## the asymmetric 90.0° tilt grain boundary about [110], (-1 1 0)/(0 0 -1) in fcc Cu
DFT (r2SCAN) results
remark: not checked against measurements
grain boundary energy: 0.67 J/m²

## Σ5 (310)[001] symmetric tilt grain boundary in bcc Mo
DFT-PBEsol results
remark: the same calculation in r2SCAN missed its lab check
grain boundary energy: 1.798 J/m²